Crystal	Space group	Theory	Result
Ti3Ta2NbFe3Ru3	#35	PBEsol	DOS within ~0.4 eV of E_F 0.706 states/eV per atom; spin polarisation of the electronic states near the Fermi level 38.83 %; arithmetic mean of the Voigt and Reuss shear moduli 87.60 GPa; E_Hill 232.9 GPa; maximum local spin moment 1.032 μ_B; VRH Poisson's ratio 0.329
CaCoAuGe2	F222	PBEsol	DOS within ~0.4 eV of E_F 0.590 states/eV per atom; spin polarisation of the electronic states near the Fermi level -19.95 %; maximum local spin moment 1.161 μ_B
Mo2Pd5Ir	#38	HSE06	DOS within ~0.4 eV of E_F 0.542 states/eV per atom; largest normal-mode wavenumber at the simulation cell's Brillouin-zone center 239.2 cm-1; enthalpy of mixing ΔH_mix from the P63/mmc end members MoIr3 and MoPd3 8.477 meV atom⁻¹
Ta2NbTiS8	#25	r2SCAN+rVV10	DOS within ~0.4 eV of E_F 0.350 states/eV per atom; spin polarisation of the electronic states near the Fermi level -2.82 %; maximum local spin moment 0.544 μ_B